Calculations on the Y-Cu compound Y3Cu in P4/mmm with MS2 yield a formation energy of -0.1 eV per atom.

Calculations on BaSc2S2Se2 in Cccm with AM05 yield a mean electron effective mass of 1.22 electron masses.

Calculations on Ti2ZnN in P63/mmc (+2% biaxial strain in the (0001) plane) with GGA-PBEsol yield a volume of 13 Å³ per atom.

With r²SCAN, we obtain for GaInAsP in P-4m2 (+1.5% uniaxial strain along [001], other dimensions held) an energy relative to the unstrained cell of 1.834 meV/atom and a uniaxial stress, positive in tension of 1.609 GPa.

Calculations on the V-Ni compound V3Ni2 in I4/mmm (+2% uniaxial strain along [001]) with PET-OMat-S (machine-learned potential) (remark: without LO-TO splitting) yield a highest zone-center phonon frequency of 283 cm⁻¹.

Calculations on CoPdAgIn in Pmmm (+4.5% shear strain between [001] and [010]) with HSE yield a density of states within about 0.2 eV of the Fermi level of 0.300 states/eV per atom, a spin polarisation near the Fermi level of -1.02 %, a largest spin moment on one atom of 2.051 μB, an energy relative to the unstrained cell of 5.022 meV/atom and a shear stress of 2.257 GPa.

With SevenNet-0 (machine-learned potential), we obtain for the W-Pd compound WPd2 in Immm a shear modulus (Hill average) of 57.60 GPa, a Young's modulus (Hill average) of 160.1 GPa, a Poisson's ratio (Hill average) of 0.390, a longitudinal speed of sound in a polycrystal of 4.697 km/s, a transverse speed of sound in a polycrystal of 1.998 km/s and an elastic Debye temperature of 271.3 K.

With r²SCAN, we obtain for vanadium iron aluminum silicide (VFe4AlSi2) in R-3m a formation energy of -0.4 eV per atom.